According to r2SCAN meta-GGA, In2GeSiO7 in #12 (C2/m-ordered, unlike-pair fraction 100%) (remark: doubtful) has a hole mass (harmonic mean over directions) of 3.526 m_e.
At the DFT (PBEsol) level, AlInSc2O6 in #187 shows a hole mass (harmonic mean over directions) of 1.308 m_e.
According to r2SCAN meta-GGA, Ga2InScO6 in #146 ((0001) plane strained biaxially by -1.5%) (remark: doubtful) has a hole mass (harmonic mean over directions) of 1.899 m_e.
According to r2SCAN meta-GGA, Al3Sc2BN6 in #156 has a hole mass (harmonic mean over directions) of 1.437 m_e.
At the r2SCAN meta-GGA level, TiZrPb2O6 in #25 ((001) plane strained biaxially by +0.5%) (remark: doubtful) shows a hole mass (harmonic mean over directions) of 0.566 m_e.
At the DFT (PBE) level, NbTaAl2N4O2 in #1 ((001) plane strained biaxially by -2%) shows a hole mass (harmonic mean over directions) of 2.173 m_e, an energy relative to the unstrained cell of 6.226 meV/atom and a mean in-plane stress, positive in tension of -2.826 GPa.
According to mBJ, MgZnGa4O8 in F-43m (remark: doubtful) has a hole mass (harmonic mean over directions) of 1.520 m_e.
According to DFT (PBEsol), GeSiAs2O in Cc has a hole mass (harmonic mean over directions) of 0.505 m_e.